Computed values

| crystal | space group | case | theory | remark | result |
|---|---|---|---|---|---|
| ZnRh3La2 | #166 | neutral H_i, periodic cell with 24 atoms | r²SCAN | - | greatest distance moved by any host atom 0.131 Å |
| ZnCdMgSe3 (010) surface | #44 | 4.2 Å thin film | HSE | - | mean distance to the closest neighbouring atom 2.460 Å; film thickness (nucleus to nucleus) 2.795 Å; shortest interatomic distance d_min 2.373 Å |
| Pd5Pt2Fe2 (001) surface | #12 | 7.8 Å thin film | GGA-PBEsol | - | DOS within ~0.2 eV of EF 0.954 states/eV per atom; spin polarization near the Fermi level -29.63 %; max. atomic spin moment ms 3.345 μ_B |
| Ta6Al7 | R-3m | (10-11) surface, 13.1 Å film | r²SCAN | - | mean distance to the closest neighbouring atom 2.640 Å; film thickness (nucleus to nucleus) 12.74 Å; shortest interatomic distance d_min 2.463 Å |
| Cu4ScP2 (11-20) surface | #166 | 7.8 Å thin film | DFT-LDA | doubtful: it includes the strain energy of another functional's geometry | surface energy σ 1.6 J/m² |
| RuCaAsF (100) surface | #129 | 12.1 Å thin film | PBEsol+DMFT | - | calculated VBM–CBM gap 0.0 eV |
| Hg2CdSe2Te (110) surface | #36 | 19.8 Å thin film | GGA-PBEsol | - | IP 5.2 eV |
| Ga3PtSr | #15 | - | r2SCAN+D3(BJ) | - | DOS within ~0.4 eV of EF 0.308 states/eV per atom |
| Ta2MnCuPt12 | I4/mmm | - | r²SCAN | - | DOS within ~0.4 eV of EF 0.588 states/eV per atom; spin polarization near the Fermi level 4.68 %; max. atomic spin moment ms 4.184 μ_B; mixing energy relative to TaMnPt6 and TaCuPt6 in the P4/mmm structure 2.684 meV/atom |
| GaAl3Mn4Ge4 | #107 | - | PET-OMat-S (machine-learned potential) | - | bulk modulus 117 GPa |
| Hg3SSe2 (010) surface | #9 | 19.3 Å thin film | HSE | - | calculated direct gap Eg,dir 0.639 eV |
| CoTiSi | #189 | - | r2SCAN+SOC | - | DOS within ~0.4 eV of EF 0.625 states/eV per atom |
| InScSe2 | #166 | - | HSE | - | E_f -1.3 eV atom⁻¹ |
| TaTi | #123 | neutral V_Ta (14-fold site), periodic cell with 32 atoms | r²SCAN | - | greatest distance moved by any host atom 0.341 Å |
| HfBi2SrS5O | #1 | - | MACE-MPA-0 (machine-learned potential) | - | E_f -1.3 eV atom⁻¹ |
| 211 MAX phase AlV2C | - | Ta_V, 1 in every 16 substituted | OFR2 | - | DOS within ~0.4 eV of EF 0.542 states/eV per atom |